tetragonal Ba2HfSe4 [P4_2/ncm] by r2SCAN meta-GGA => volume 31 Å^3/atom
hexagonal Cs2Pt (cesium platinide) [P6_3/mmc] by HSE06+D3 => net magnetization 0.0 μ_B/atom
hexagonal AcAs [P6_3/mmc] by r2SCAN meta-GGA => volume 34 Å^3/atom
tetragonal MgIn2Te4 (magnesium indium telluride) [I-4] by r2SCAN+rVV10 => calculated band gap Eg 1.7 eV
CsRbIn2Te4 [I-4] by HSE06+D3 => heat of formation -0.8 eV/atom
chalcopyrite copper gallium sulfide [I-42d] by HSE06 hybrid DFT => calculated Eg^dir 2.14 eV; vs expt.: band gap = 2.48 eV (chalcopyrite, polycrystal, 300 K, direct, photoacoustic spectroscopy)
orthorhombic FeNiPt [Cmcm] by r2SCAN meta-GGA => volume 13 Å^3/atom
monoclinic ordered BeGe0.5Si0.5As2 [Pc] by r2SCAN+rVV10 => volume 19 Å^3/atom
triclinic Zn3GeTe5 [P1] by r2SCAN+rVV10 => shear modulus of elasticity 22 GPa, tensile modulus 55 GPa
hexagonal LiCo3B2 [P6/mmm], (21-31) slab by r2SCAN meta-GGA => electron work function 4.4 eV
Ir3ZnGa2 [P-3m1] by revTPSS => net magnetization 0.0 μ_B/atom
lead-tin yellow type I (Pb2SnO4) [P4_2/mbc] by a calculation of effective masses (r2SCAN on HSE06's structure, without spin-orbit coupling) => energy separation between the CBM and the opposite-spin conduction band edge 0.00 eV, energy of the next band above the CBM at the same k-point, relative to the CBM 0.29 eV, smallest energy separation to the next band among states near the valence band maximum 0.00 eV, minimum eigenvalue of the hole effective-mass tensor 1.71 m_0, highest hole effective mass in any crystal direction 2.52 m_0, absolute VBM offset between spin channels 0.00 eV
orthorhombic Ga2MoO6 [Pbcn] by r2SCAN meta-GGA => calculated band gap Eg 2.1 eV
triclinic Ca2AgCu6Pt7O24 [P-1] by r2SCAN+U => density ρ 9.11 g/cm³, E_hull (compound itself excluded from the hull) 43 meV atom⁻¹, D(EF) 0.17 per eV per atom
bixbyite-type Zr2ON2 [Ibca], (110) slab by r2SCAN meta-GGA => specific surface energy 1.6 J/m2
tetragonal ordered Cs0.5Na0.5SrRu3As3 [P4mm] by r2SCAN+rVV10 => heat of formation -0.6 eV/atom